First-principles data

Ga₄AlN₃As₂ (Cm), keeping the In₄AlN₃As₂ lattice by r2SCAN meta-GGA -> average nearest-neighbor distance 2.125 Å, mean first-shell distance ⟨R⟩ for the Ga site 2.190 Å
Ti3SeTe5 (P3m1), on the lattice of Zr3SeTe5 by rev-vdW-DF2 -> average nearest-neighbor distance 2.765 Å, mean distance d_avg of the 6 nearest atoms from the Ti site 2.780 Å
Fe₆GaCd (P4/mmm) by LDA (VWN) -> net spin moment 1.80 μB per atom
Pt5PdZn4 (P4/mmm) by vdW-DF-cx (remark: doubtful: it includes the strain energy of another functional's geometry) -> E_f -0.55 eV atom⁻¹
WMo₂ReS₈, freestanding sheet by DFT (PBEsol) -> WF 4.07 eV
LuGeNO₂ (Imma) by HSE06 hybrid DFT -> computed smallest valence-to-conduction band gap at the same k-point 2.900 eV, harmonic mean of the directional hole effective masses 0.702 m₀
TaNb₆ (I4/mmm) by r2SCAN meta-GGA -> computed band gap 0.00 eV
C₃HClTe₃ (P2₁/c) by HSE06+D3(BJ) -> computed band gap 1.40 eV
NaCa₂Fe₂N₃ (Cc) by DFT (PBEsol) -> E_f -0.58 eV atom⁻¹
MnBr2 (C2/m) by r2SCAN+D3(BJ) -> mean distance d_avg of the 3 nearest atoms from the Br site 2.681 Å
Nb₂V₂Cr₆CoNi (P2/m) by r2SCAN meta-GGA -> mean atomic volume 12.7 A^3/atom
NbSi (P6₃/mmc) by r2SCAN meta-GGA -> computed band gap 0.00 eV
CoAg₃ (Pm3̄m) by AM05 (remark: doubtful) -> mean carrier speed at the Fermi energy 1.721 10⁵ m/s, spin polarisation near the Fermi level -78.52 %
Hf₂SnC MAX phase by r2SCAN meta-GGA -> D_calc 11.73 g cm⁻³, average nearest-neighbor distance 2.471 Å, lattice constant a 3.331 Å, lattice constant c 14.37 Å, mean distance d_avg of the 12 nearest atoms from the Sn site 3.193 Å [measured: density 11.8 g/cm³ (theoretical density from lattice parameters), a = 3.32, c = 14.38 Å (MAX phase)]
Ni3Al (Cmmm) by BEEF-vdW -> incompressibility 171 GPa [measured: Ni3Al (L1_2, Pm-3m): bulk modulus 179.3 GPa]
PuBi (Fm3̄m) by MS1 -> computed band gap 0.00 eV
Cr4Zn2CN (P-3m1) by PET-OMat-S (machine-learned potential) -> elastic constant C44 95.13 GPa, VRH Poisson's ratio 0.241, longitudinal sound velocity vl (polycrystalline) 6.118 km s⁻¹, polycrystalline transverse sound velocity 3.575 km s⁻¹, elastic Debye temperature θD 528.4 K
Nb₅MnPt₄ (P4/mmm) by DFT (PBEsol) -> mean atomic volume 15.5 A^3/atom
PbCd6S3Se4 (R3m) by DFT (PBEsol) (remark: doubtful) -> mean density of states in a window of roughly ±0.4 eV centred on EF 0.183 states/eV per atom
B2 NiTi (Pm-3m) by DFT-LDA -> mean density of states in a window of roughly ±0.2 eV centred on EF 1.406 states/eV per atom, mean carrier speed at the Fermi energy 3.387 10⁵ m/s
Ca₄P₂HBr (R3̄m) by HSE06 hybrid DFT (remark: doubtful: it includes the strain energy of another functional's geometry) -> E_f -1.29 eV atom⁻¹
Na₂NiS₂ (Ibam) by rMS-RPBEl (remark: not the ground state; doubtful: it includes the strain energy of another functional's geometry) -> E_f -0.68 eV atom⁻¹
BaHgZn2 (R3m), on the lattice of BaMgZn2 by HSE06 hybrid DFT -> mean density of states in a window of roughly ±0.2 eV centred on EF 0.640 states/eV per atom, mean carrier speed at the Fermi energy 5.058 10⁵ m/s
Cd4Hg2SeSTe4 (C222), +1% biaxial strain in the (001) plane by GAM -> mean atomic volume 35.8 A^3/atom